Simulation summary

When rhombohedral Rh<sub>2</sub>Ni<sub>3</sub> (R-3m) is calculated with r2SCAN meta-GGA, the shortest Ni–Ni bond length is 2.46 Å and the Ni–Rh nearest-neighbor distance is 2.58 Å.
We ran r2SCAN meta-GGA on monoclinic Eu<sub>3</sub>B<sub>2</sub>O<sub>6</sub>F<sub>3</sub> (C2/c) and found that its B–O nearest-neighbor distance is 1.37 Å and its Eu–F nearest-neighbor distance is 2.29 Å.
We ran r2SCAN+rVV10 on monoclinic C<sub>6</sub>H<sub>19</sub>N<sub>4</sub>O<sub>7</sub>P (P2<sub>1</sub>) and found that its H–O nearest-neighbor distance is 0.98 Å, its H–N nearest-neighbor distance is 1.01 Å, its C–H nearest-neighbor distance is 1.09 Å, its C–O nearest-neighbor distance is 1.25 Å, its C–N nearest-neighbor distance is 1.33 Å and its P–O nearest-neighbor distance is 1.50 Å.
We ran r2SCAN+U on CuAl2O4 (P1) and found that its Al–O nearest-neighbor distance is 1.79 Å and its Cu–O nearest-neighbor distance is 1.84 Å.
When cubic Ti<sub>7</sub>AlN<sub>8</sub> (Fm-3m) is calculated with r2SCAN meta-GGA, the Al–N nearest-neighbor distance is 2.04 Å and the Ti–N nearest-neighbor distance is 2.11 Å.
We ran r2SCAN meta-GGA on orthorhombic Co<sub>5</sub>Mn<sub>3</sub> (Cmmm) and found that its shortest Co–Co bond length is 2.44 Å and its Mn–Co nearest-neighbor distance is 2.47 Å.
We ran r2SCAN+rVV10 on monoclinic C<sub>18</sub>H<sub>14</sub>Cl<sub>2</sub>CoN<sub>2</sub> (P2/c) and found that its H–C nearest-neighbor distance is 1.08 Å, its N–C nearest-neighbor distance is 1.33 Å, its shortest C–C bond length is 1.37 Å, its N–Co nearest-neighbor distance is 2.03 Å and its Co–Cl nearest-neighbor distance is 2.24 Å.
We ran r2SCAN+rVV10 on orthorhombic Bi<sub>2</sub>CoY<sub>5</sub> (Pnma) and found that its Y–Co nearest-neighbor distance is 2.66 Å and its Y–Bi nearest-neighbor distance is 3.17 Å.